First-principles data

1. Gd2MnFe2 (Immm): DFT-PBEsol (remark: without LO-TO splitting) top zone-centre optical mode 229 cm^-1
2. TaPt (Cmcm), +3% biaxial strain in the (010) plane, other dimensions held: EAM (force field) (remark: without LO-TO splitting) top zone-centre optical mode 128 cm^-1
3. K₂HfTeO₆ (Fm-3m), +1.2% uniaxial strain parallel to [001]: DFT-PBEsol (remark: without LO-TO splitting) top zone-centre optical mode 818 cm^-1
4. LaTiAs (P4/nmm): DFT-HSE06 (remark: without LO-TO splitting) top zone-centre optical mode 292 cm^-1